DFT results

r2SCAN gives GaRhRuMn in F-43m, cubic a Mn 3d orbital occupancy per atom of 5.5, an occupied Mn 3d band center relative to the Fermi level of -2.83 eV, a Ru 4d orbital occupancy per atom of 7.5, an occupied Ru 4d band center relative to the Fermi level of -2.38 eV, a Rh 4d orbital occupancy per atom of 8.4 and an occupied Rh 4d band center relative to the Fermi level of -2.89 eV.